willemite-II Si3N4 in I-43d, cubic; r2SCAN meta-GGA; effective hole mass mh* along the direction of largest mass 1.46 mₑ; separation ΔE between the top valence band and the next lower band at the hole band edge 0.73 eV; minimum energy separation to the next conduction band for states near the CBM 0.01 eV; minimum splitting between the top two valence bands near the VBM 0.00 eV
Y2CBr2 in P-3m1; r2SCAN+rVV10; effective hole mass mh* along the direction of largest mass 27.65 mₑ; separation ΔE between the top valence band and the next lower band at the hole band edge 0.00 eV; minimum energy separation to the next conduction band for states near the CBM 3.23 eV; minimum splitting between the top two valence bands near the VBM 0.00 eV; abs(Ec↑ − Ec↓) 0.00 eV; energy separation between the VBM and the opposite-spin valence band edge 0.00 eV